Calculated properties

HSE predicts that Sb on N's site in wurtzite AlN (P63mc) (charge -1, spin 1/2, about Cs symmetry, nucleus: Al with 4 N at 1.86 to 1.90 Å, 4.92 Å from the atom with the most spin, mean of 2 alike) (remark: the isotropic part lacks core polarization) has a smallest-magnitude principal component of A(²⁷Al) of 39.5 MHz, a ²⁷Al principal hyperfine constant A_ii (middle in magnitude) of 39.6 MHz and a largest-magnitude principal value of the ²⁷Al hyperfine tensor of 44.2 MHz.